Computed values

OH adsorbed on Ir(111) precovered with 1.2 (EtCp) per nm², 1.61 nm² cell by rev-vdW-DF2 -> d(O_ads–Ir_surf), shortest 2.01 angstrom, length of the O–H bond in the adsorbed state 0.98 angstrom